{"compound": "InNaSe2", "space_group": "R-3m", "method": "r2SCAN", "formation energy from the elements [eV per atom]": -1.0}
{"compound": "CoP3", "space_group": "Im-3", "experiment": "formation enthalpy = -48.9 kcal/mol (298 K)", "method": "r2SCAN", "formation energy from the elements [eV per atom]": -0.5}
{"compound": "Ca10P6O24Se", "space_group": "P-3", "method": "r2SCAN", "formation energy from the elements [eV per atom]": -3.1}
{"compound": "SrO", "space_group": "Pm-3m", "experiment": "SrO (Fm-3m): formation enthalpy = -592 kJ/mol, or -3.07 eV/atom (298 K)", "method": "r2SCAN", "formation energy from the elements [eV per atom]": -2.6}
{"compound": "hexagonal perovskite Nb4Ba5O15", "method": "r2SCAN", "formation energy from the elements [eV per atom]": -3.2}
{"compound": "Ca2TiWO6", "space_group": "P21/c", "method": "r²SCAN+U", "formation energy from the elements [eV per atom]": -3.0}
{"compound": "P2Cl4", "space_group": "P21/c", "method": "rev-vdW-DF2", "formation energy from the elements [eV per atom]": -0.7}
{"compound": "Bi2GeO5", "space_group": "Cmc21", "method": "r²SCAN+rVV10", "formation energy from the elements [eV per atom]": -1.6}